Computed values

Calculations on Zr2Al (I4/mcm) with r2SCAN meta-GGA yield an out-of-plane (c-axis) ρλ product of 9.630 10⁻¹⁶ Ω m².
With HISS+SOC, we obtain for Cs2KAc3Te6 (C2/m) a harmonic average of the effective mass of holes over crystal directions of 0.428 m_0 and an energy relative to the composition-weighted average of CsAcTe<sub>2</sub> and KAcTe<sub>2</sub> in their R-3m forms of 8.615 meV per atom.
With DFT (PBEsol), we obtain for Al<sub>3</sub>Cu<sub>2</sub>Ni (Imma, #74) a ρ<sub>calc</sub> of 5.132 g cm⁻³, a mean nearest-neighbor separation of 2.442 Å, a unit-cell edge length a of 8.173 Å, a cell parameter along the b axis of 8.470 Å, a unit cell dimension c of 4.987 Å and an average distance between Cu and its 10 nearest neighbours of 2.483 Å.
Calculations on NiAl<sub>2</sub> (Fm-3m, #225) with SOGGA yield an average volume per atom of 15 A^3/atom.
With r2SCAN meta-GGA, we obtain for Sc<sub>2</sub>MnFeAu<sub>8</sub> (I4/mmm, #139) a magnetization M of 0.6 μ_B/atom.
Calculations on AgAlSe<sub>2</sub> (P3m1, #156) ([1-100] axis strained uniaxially by +1%) with r2SCAN meta-GGA yield a calculated lowest direct bandgap of 1.581 eV. Experiment gives unstrained AgAlSe2 (chalcopyrite, I-42d) a band gap of 2.55 eV.
Calculations on Cs<sub>2</sub>MoO<sub>2</sub>S<sub>2</sub> (C2/c, #15) with HSE06 hybrid DFT yield an average distance between Mo and its 2 nearest neighbours of 1.732 Å.
With optB86b-vdW, we obtain for LaAu<sub>2</sub>In<sub>2</sub> (I4/mmm, #139) a density of states N(E) averaged over approximately E<sub>F</sub> ± 0.2 eV of 0.542 states/eV per atom.
With r2SCAN meta-GGA, we obtain for Sc3HfCu2 (P4/mmm) a density of states N(E) averaged over approximately E<sub>F</sub> ± 0.2 eV of 0.842 states/eV per atom, a Drude plasma energy ħω_p averaged over directions of 3.724 eV, a basal-plane Drude plasma energy ħω_p of 4.182 eV, an ω<sub>p</sub> ∥ c of 2.574 eV, a bulk resistivity × MFP, directional mean of 12.65 10⁻¹⁶ Ω m² and a ρλ perpendicular to the c-axis of 10.19 10⁻¹⁶ Ω m².
With r2SCAN meta-GGA, we obtain for AuAg<sub>2</sub>In (Pmmm, #47) an electron-phonon coupling parameter of 0.405 and an electron mean free path λ (300 K) of 14.89 nm.
With r2SCAN meta-GGA, we obtain for Sr<sub>3</sub>Hf<sub>2</sub>TiPt<sub>6</sub> (Cmmm, #65) a ρ<sub>calc</sub> of 12.18 g cm⁻³, a mean nearest-neighbor separation of 2.865 Å, a unit-cell edge length a of 4.735 Å, a cell parameter along the b axis of 14.20 Å, a unit cell dimension c of 7.455 Å and an average distance between Hf and its 8 nearest neighbours of 2.784 Å.
With EAM (force field), we obtain for Cu2AuMg (I-4m2) (remark: without LO-TO splitting) a top zone-centre optical mode of 335 cm⁻¹.
With r2SCAN meta-GGA, we obtain for Zr<sub>2</sub>N<sub>2</sub>O (I4/mmm, #139) a static k value of 14.
Calculations on LiMgTlO<sub>3</sub> (Imm2, #44) with DFT (PBEsol) (remark: without LO-TO splitting) yield a top zone-centre optical mode of 556 cm⁻¹.
With HSE06 hybrid DFT, we obtain for CaTaIr<sub>2</sub>Al (I-4m2, #119) an enthalpy of formation of -0.7 eV per atom.
Calculations on BaAg<sub>4</sub>La (F-43m, #216) with DFT (PBEsol) yield a density of states N(E) averaged over approximately E<sub>F</sub> ± 0.2 eV of 0.938 states/eV per atom, an arithmetic mean of the Voigt and Reuss shear moduli of 11.80 GPa, a modulus of elasticity (Hill average) of 33.25 GPa, an elastic modulus C<sub>11</sub> of 81.20 GPa, an elastic modulus C<sub>12</sub> of 50.58 GPa and an elastic modulus C<sub>44</sub> of 9.91 GPa.